Computed values

La2Ni2Zn15 (R-3m, rhombohedral) by DFT-r2SCAN => unscreened plasma energy of free electrons 3.50 eV, least unscreened plasma energy over polarisations 3.19 eV, lowest plasmon 12.63 eV, plasmonic quality −ε1/ε2 at 633 nm 0.28, sunlight absorbed by an opaque piece 33 %, daylight through a 10 nm film 20 %
La3Ag2Ga4 (C2/m, monoclinic) by DFT-r2SCAN => formation energy -0.61 eV/atom
AgCdCl4 (P21/c, monoclinic) by DFT-HSE06 => calculated least direct gap 1.56 eV
Y5PtBi2 (Pnma, orthorhombic) by r2SCAN+rVV10 => volume 28.0 Å³/atom
Bi8Se9 (R-3m, rhombohedral) by r2SCAN+rVV10 => shear modulus 19.9 GPa, Young's modulus 50.2 GPa, Poisson ratio 0.26, density 7.82 g/cm³, hydrostatic bulk modulus 31.6 GPa, universal anisotropy index 1.8
La2Ir4GaGe3 (P-4m2) by DFT-r2SCAN => shear modulus 48.4 GPa, Young's modulus 132 GPa, Poisson ratio 0.36, density 11.8 g/cm³, hydrostatic bulk modulus 159 GPa, universal anisotropy index 0.29
La4BiTe3 (Cmmm, orthorhombic) by r2SCAN+rVV10 => states at the Fermi level 0.55 per eV per atom
TeSe (Cmcm, orthorhombic) by r2SCAN+rVV10 => resistivity times mean free path along worst axis 9.66 ×10⁻¹⁶ Ω m²